Calculated properties

HfV4Mo in Cmmm / PBEsol / lowest optical phonon frequency at Γ (imaginary shown as negative): 116.5 cm⁻¹